Q: What does r2SCAN meta-GGA give for YZnGa3 (C2)?
A: The formation energy from the elements is -0.46 eV per atom.